We ran SevenNet-l3i5 (machine-learned potential) on Ta<sub>8</sub>SiC<sub>3</sub> in P-3m1, #164 and found that its volume per atom is 15.0 Å^3/atom.